Calculated properties

With DFT-r2SCAN, we obtain for the Mössbauer hyperfine parameters of 193Ir in RhIrGa₂ (P4/mmm) a quadrupole splitting (Ir) of 0.10 mm/s, a field gradient Vzz (Ir) of 0.68 ×10²¹ V/m² and a field gradient's asymmetry (Ir) of 0.00.

With DFT-r2SCAN, we obtain for the Mössbauer hyperfine parameters of 197Au in Sc₂CoAu (P4/mmm) a quadrupole splitting (Au) of 1.25 mm/s, a field gradient Vzz (Au) of 11.7 ×10²¹ V/m² and a field gradient's asymmetry (Au) of 0.00.

Calculations on AgAuH₂F₈ (C2/m) with r2SCAN+rVV10 shifted to the HSE06 gap yield a direct absorption at 589 nm of 22 per μm.

With HSE06+SOC, we obtain for p-type conduction in InCl₃ (indium(III) chloride) (C2/m) a highest power factor over relaxation time (300 K) of 22 ×10¹⁰ W/(m K² s), a highest power factor over relaxation time (600 K) of 29 ×10¹⁰ W/(m K² s) and a highest power factor over relaxation time (900 K) of 31 ×10¹⁰ W/(m K² s).

With DFT-r2SCAN, we obtain for amorphous Sr0.8Hf0.2O0.73N0.31 on SiGe (remark: a learned potential made the glass; this method failed its lab check) an insulator density of 5.160 g/cm³ and an insulator's optical permittivity of 3.971.

With r2SCAN+SOC, we obtain for ZrSe₂ (zirconium diselenide) (P6₃mc) (remark: The undoped crystal's own electrons and holes change the coefficient by 10 μV/K or more up to 10¹⁸ per cm³ at 600 K and up to 10¹⁹ at 900 K, and the second set's often at heavier doping and lower temperature too. Those values hang on the gap, and on giving electrons and holes the same relaxation time. r2SCAN usually makes a gap too narrow. HSE06 gives these bands a gap of 0.92 eV) a undoped carriers of each sign (300 K) of 3.9e+14 per cm³.

With DFT-r2SCAN, we obtain for Sr₆Sn₂N (Fm3̄m) a volume of 32.8 Å³/atom.

Calculations on Cᵢ in N₀.₅₇₁₄Si₀.₄₂₈₆ glass (avg. over sites) with DFT-HSE06 (remark: this method failed its lab check in oxides; a learned potential made the glass; only 1 of 6 sites gave a value) yield an effective correlation energy U (charge +2) of 2.79 eV.

Calculations on Na2Sb4O7 (C2/c) with DFT-r2SCAN yield a hole polaron mass of 6.7 m_e.

Calculations on CrFe₂Pd₉ (P4/mmm) with r2SCAN+SOC yield a magnetic anisotropy constant of -0.77 MJ/m³ and a magnetic anisotropy energy of -0.28 meV per magnetic atom.

With DFT-r2SCAN, we obtain for Ba3AuIn3Ge2 (P-62m) a field gradient Vzz (Au) of -5.09 ×10²¹ V/m² and a field gradient's asymmetry (Au) of 0.00.

With DFT-r2SCAN, we obtain for Rb₁₂Au₆O (R3̄) a field gradient Vzz (Au) of -4.65 ×10²¹ V/m², a field gradient's asymmetry (Au) of 0.30, a quadrupole coupling size (Au) of 61.4 MHz and a highest NQR line (Au) of 31.2 MHz.

Calculations on C13H5F5O2 (P21) with r2SCAN+rVV10 shifted to the HSE06 gap yield an efficiency of an ideal solar cell 0.5 μm thick by direct absorption of 4.7 %.

With r2SCAN with HSE06 band edges, we obtain for O_F in Ba₂ZnF₆ (I4/mmm) (multiplicity 4, Wyckoff letter c, fractional position 0, 0.5, 0) a transition level above valence band (+1/0) of 0.89 eV.

With DFT-r2SCAN, we obtain for ZrPd₆Pt (P4/mmm) a field gradient Vzz (Pt) of -3.95 ×10²¹ V/m² and a field gradient's asymmetry (Pt) of 0.00.

As measured, CuAlTe2 (I-42d) has a band gap of 2.06 eV (chalcopyrite, 300 K). Calculations on CuAlTe2 (I-42d) (on the r2SCAN+rVV10 structure) with G0W0@r2SCAN yield a computed least direct gap of 2.39 eV.

With DFT-r2SCAN, we obtain for MoPt2Ge2Si (Pmc21) a field gradient's asymmetry (Si) of 0.14.

With DFT-r2SCAN, we obtain for LiPr₂(CN₂)₂F₃ (C2/c) (for T = 300 K) a four phonon percent of heat carrying phonons scattering of 16.

Calculations on Ba₃Np₂O₄N₃ (P1̄) with DFT-r2SCAN yield a nearest neighbours (Np–N) of 1.94 Å, a nearest neighbours (Np–O) of 2.07 Å and a nearest neighbours (Ba–O) of 2.58 Å.

With r2SCAN+SOC, we obtain for electrons in Na6Ge2S7 (C2/c) a Seebeck coefficient at 300 K (doping 1e+21 per cm³) of 8 μV/K.

With r2SCAN+U shifted to the HSE06 gap, we obtain for Cr₃TeO₈ (P6₃mc) a refractive index at 589 nm of 1.55.

Calculations on Ti₆Fe₅Ir (Immm) with DFT-r2SCAN yield a field gradient Vzz (Ir) of 2.05 ×10²¹ V/m², a field gradient's asymmetry (Ir) of 0.60, a quadrupole coupling size (Ir) of 40.4 MHz and a highest NQR line (Ir) of 21.4 MHz.

With r2SCAN+rVV10, we obtain for Ba₂TmPaS₆ (P2₁/c) (remark: 4f levels left out) a formation energy with spin-orbit coupling of -2.328 eV/atom.

Calculations on LaTiPt₂Zn (I4̄m2) with r2SCAN+SOC yield a magnetic anisotropy constant of -0.63 MJ/m³ and a magnetic anisotropy energy of -0.39 meV per magnetic atom.